First-principles data

Within r2SCAN meta-GGA, Nd₂(C₂O₄)(HPO₃)₂·4H₂O in P1̄ is found to have a formation energy from the elements of -1.78 eV/atom. Sc6Rh5Al7 in P63/mcm was studied in r2SCAN meta-GGA, where its interband part of Im ε(ω) at a photon energy of 3 eV equals 13 and its interband part of Im ε(ω) at a photon energy of 5 eV equals 8.0. Within r2SCAN meta-GGA, Rh₂LaB₂ in Fddd is found to have an atomic volume of 15.1 Å3/atom. Within r2SCAN meta-GGA, InNiNd in P6̄2m is found to have a formation energy from the elements of -0.50 eV/atom.